La$_{2}$Ir$_{4}$InAs$_{3}$ in P-4m2 / HSE06 / DOS within ~0.4 eV of E$_{F}$: 0.351 states/eV per atom
RuCo$_{2}$Al$_{3}$(1 1 0) slab in P4/mmm, 4.1 Å film / HSE12 (remark: doubtful: it includes the strain energy of another functional's geometry) / surface formation energy: 1.71 J/m^2
PtTiNb$_{2}$S$_{8}$ in P3m1 / r2SCAN+D3(BJ) / DOS within ~0.4 eV of E$_{F}$: 0.370 states/eV per atom
ScZr$_{4}$Cu(1 0 1) slab in P4/mmm, 12.3 Å film / r2SCAN+SOC / DOS within ~0.2 eV of E$_{F}$: 1.135 states/eV per atom
ordered InAs$_{0.75}$Sb$_{0.25}$ in P-4m2, neutral vacancy on the Sb sublattice, 32-atom cell, from the pure elements / PBEsol (remark: doubtful) / formation energy E$_{f}$: 2.05 eV
CaGa$_{2}$B$_{2}$O$_{7}$ in R-3c / DD-PBE0 / calculated energy band gap: 7.75 eV
Fr$_{2}$MoOCl$_{5}$ in I4mm / PBEsol / ΔH$_{f}$: -1.64 eV/atom
ordered YSc$_{1.5}$Ga$_{0.5}$N$_{3}$ in C2/m, neutral vacancy on the Sc sublattice (site 1 of 2), 36-atom cell / DD-RSH-CAM / calculated max. energy gap near E$_{F}$: 1.161 eV / calculated electronic gap between occupied and empty levels: 0.000 eV / maximum site-projected spin moment: 0.160 Bohr magnetons